YVSe4 in P3m1, on the lattice of BiVSe4; PBE+D3(BJ); density of states N(E) averaged over approximately EF ± 0.2 eV: 1.069 states/eV per atom
Si2CGe in P-4m2; DFT (PBEsol); density of states N(E) averaged over approximately EF ± 0.2 eV: 0.221 states/eV per atom; average electron speed at the Fermi level: 5.187 10⁵ m/s
TaWS2Se2 in P-6m2, +1.6% uniaxial strain along [11-20], other dimensions held; DFT-LDA; density of states N(E) averaged over approximately EF ± 0.2 eV: 0.441 states/eV per atom
MoReS4 in P-6m2, at 2 GPa; revPBE; density of states N(E) averaged over approximately EF ± 0.2 eV: 0.517 states/eV per atom
CuCo2CrO4 in C2/m; DFT-LDA; density of states N(E) averaged over approximately EF ± 0.2 eV: 0.287 states/eV per atom; DOS spin polarization near EF: 8.17 %; largest single-site spin moment (m_max): 3.379 μB
WTiO4 in Cmmm, +3% shear strain between [010] and [100]; r²SCAN+D3(BJ)-ATM; density of states N(E) averaged over approximately EF ± 0.2 eV: 0.579 states/eV per atom
Cs4GaVAs4 in I222, -2.4% biaxial strain in the (010) plane; DFT-LDA; density of states N(E) averaged over approximately EF ± 0.2 eV: 0.211 states/eV per atom; largest single-site spin moment (m_max): 0.059 μB
L12 Pt3In; r2SCAN meta-GGA; density of states N(E) averaged over approximately EF ± 0.2 eV: 0.730 states/eV per atom; average electron speed at the Fermi level: 4.099 10⁵ m/s; shear modulus (VRH average): 71.10 GPa; Young's modulus E in the Hill approximation: 192.6 GPa; elastic constant C11: 287.8 GPa; elastic constant C12: 186.8 GPa
Ni2PAs in C2/m, +2.4% biaxial strain in the (100) plane, other dimensions held; r2SCAN meta-GGA; density of states N(E) averaged over approximately EF ± 0.2 eV: 0.436 states/eV per atom
SrCaVO4 in I4mm, +3% shear strain between [110] and [001]; DFT-LDA; density of states N(E) averaged over approximately EF ± 0.2 eV: 0.329 states/eV per atom; DOS spin polarization near EF: 69.94 %; largest single-site spin moment (m_max): 0.530 μB; strain energy per atom: 2.512 meV per atom; τ: 2.267 GPa
W2TiSi3 in Cm; r2SCAN meta-GGA; density of states N(E) averaged over approximately EF ± 0.2 eV: 0.337 states/eV per atom
Na3Bi2 in C2/c, -2.4% uniaxial strain along [100]; DFT (PBE) (remark: doubtful); density of states N(E) averaged over approximately EF ± 0.2 eV: 0.291 states/eV per atom
Ga3SbS4 in I4/mmm; DFT (PBEsol); density of states N(E) averaged over approximately EF ± 0.2 eV: 0.473 states/eV per atom
MnZn in Pm-3m, +2% biaxial strain in the (110) plane; r2SCAN meta-GGA; density of states N(E) averaged over approximately EF ± 0.2 eV: 0.454 states/eV per atom; average electron speed at the Fermi level: 6.742 10⁵ m/s; DOS spin polarization near EF: -39.60 %; largest single-site spin moment (m_max): 3.908 μB [measured: unstrained Mn0.50Zn0.50 (alloy, β1, CsCl type, Pm-3m): ordered moment 3.4 μB (for Mn, canted, total Mn moment, neutron diffraction)]
TaNbRu6 in P4/mmm, -0.75% uniaxial strain along [100]; PW91; density of states N(E) averaged over approximately EF ± 0.2 eV: 1.163 states/eV per atom
EuGe2-type BaSi2, +3% shear strain between [11-20] and [0001]; WC; density of states N(E) averaged over approximately EF ± 0.2 eV: 0.370 states/eV per atom; strain energy per atom: 3.690 meV per atom; τ: 1.593 GPa